Computed values

Formula  Symmetry  Method  Result
BaCa2Zn  Immm  r2SCAN  states at Fermi level 0.81 per eV per atom; unenhanced Sommerfeld coefficient 7.68 mJ/(mol K²)
Fe2CoSi  Immm  r2SCAN+SOC  orbital moments (spins along c, Fe) 0.050 μB; orbital moments (spins along b, Fe) 0.046 μB